At the r2SCAN+rVV10 level, BaP₃ (P2₁/c, No. 14) shows a volume of 25.0 Å³ per atom.